a-InGaZnO4, O atom (bonded to 1 In, 1 Ga and 1 Zn; 2.81 Å from the defect) at interstitial H (charge -1; as a hydroxyl; nearest metals Zn at 2.5 Å, Zn at 2.5 Å, Ga at 2.7 Å, In at 2.9 Å and Ga at 3.0 Å) by LAK on r²SCAN geometries (remark: such values missed their lab check; a learned potential made the glass; it may ionize in a larger cell; metals trap two of the electrons, and in HSE06 such forms are almost never as stable as charge +1) => quadrupole coupling C_Q of ¹⁷O 4.45 MHz
amorphous In-Ga-Zn oxide (In:Ga:Zn = 1:2:1), O atom (bonded to 1 In and 2 Ga at 1.81 to 2.38 Å), defect-free, quenched sample 3 by LAK on r²SCAN geometries (remark: such values missed their lab check; a learned potential made the glass) => quadrupole coupling C_Q of ¹⁷O 5.47 MHz